Computed values

compound & system & theory & remark & harmonic wavenumber [cm-1] \\
\hline
(101)-oriented alpha-cristobalite SiO$_{2}$ with 4.9 Q3 Si-OH surface sites per nm² & band of the Hf-N stretch of N bonded to two C and Hf (mixed with the rock of CH3 bonded to N; symmetric N-C stretch of CH3 bonded to N; one mode per cell) at the reacting site after the step O-H* + HfCp(NMe2)3 → O-Hf(NMe2)3* + CpH, in-plane cell area of 1.6 nm² & DFT (PBEsol) & such values missed their lab check in r2SCAN+rVV10; the product may have lower forms & 526 \\